First-principles data

Q: What does PBEsol give for Ti4TeS3 (P-6m2, hexagonal)?
A: The formation energy is -1.33 eV atom⁻¹.

Q: What does PBEsol+D3(BJ) give for an atomically thin sheet of In4TeSe2S (Pm, monoclinic) (1 ML)?
A: The formation energy is -0.33 eV atom⁻¹.